DFT (r2SCAN) predicts that Zn2SeTe (space group R3m) (+3% biaxial strain in the (0001) plane) has a volume per atom of 27 Å3/atom.

DFT (PBEsol) predicts that La₂TiTe (lanthanum titanium telluride) (space group #166) (remark: not the ground state) has a volume per atom of 31 Å3/atom.